{"formula": "RhCu", "sg": "P63/mmc", "xc": "DFT-PBEsol", "remark": "doubtful", "largest spin moment on one atom [μB]": 0.000}
{"formula": "BaTiO3", "sg": "C2221", "case": "uniaxial strain ε = +0.5% along [001]", "experimental value": "unstrained BaTiO3 (perovskite, P4mm): band gap = 3.22 eV", "xc": "WC", "calculated band gap [eV]": 2.15}
{"formula": "1T-PdTe2", "case": "sheared by +1.12% between the [1-100] and [0001] axes", "xc": "DFT-PBEsol", "mean distance to the nearest neighbour [Å]": 2.691, "shortest distance from Te to its first shell of neighbours [Å]": 2.691, "longest distance from Te to its first shell of neighbours [Å]": 2.700}
{"formula": "YAlN2", "sg": "P3m1", "xc": "PET-OMat-S+D3(BJ) (machine-learned potential)", "shear modulus (Hill average) [GPa]": 39.22, "Young's modulus (Hill average) [GPa]": 107.3, "elastic constant C11 [GPa]": 205.1, "elastic constant C12 [GPa]": 84.68, "elastic constant C13 [GPa]": 104.5, "elastic constant C33 [GPa]": 226.1}